{"formula": "gaseous Ru(allyl)I", "case": "name: (allyl)iodoruthenium", "xc": "G0W0@ωB97X-D3(BJ)//ωB97X-D3(BJ)", "remark": "not checked against measurements", "binding energy of occupied level 1, counted from the highest, with levels of like energy grouped [eV]": 8.0, "binding energy of occupied level 2, counted from the highest, with levels of like energy grouped [eV]": 8.4, "binding energy of occupied level 3, counted from the highest, with levels of like energy grouped [eV]": 8.7, "binding energy of occupied level 4, counted from the highest, with levels of like energy grouped [eV]": 8.8, "binding energy of occupied level 5, counted from the highest, with levels of like energy grouped [eV]": 8.8, "binding energy of occupied level 6, counted from the highest, with levels of like energy grouped [eV]": 8.9}